| Formula | Symmetry | System | Method | Remark | Mean distance d_avg of the 7 nearest atoms from the Ti site [Å] |
|---|---|---|---|---|---|
| ZrTi₃O₈ | P2 | - | GGA-PBE | - | 2.167 |
| TiO2 | Pca21 | on the lattice of ZrO2 | GGA-PBE | doubtful: the result may have an error that comes from the set-up or the analysis | 2.158 |
| HfTiO₄ | Pc | - | r²SCAN | - | 2.125 |
| YTiCoNi | Pmc2₁ | fixed YScCoNi cell | GGA-PBE | doubtful: the result may have an error that comes from the set-up or the analysis | 2.729 |